Computed values

| crystal | space group | method | density of states within about 0.2 eV of the Fermi level [states/eV per atom] | mean Fermi velocity [10⁵ m/s] |
|---|---|---|---|---|
| fluorite IrO2 | Fm-3m | DFT-PBEsol | 0.458 | 4.670 |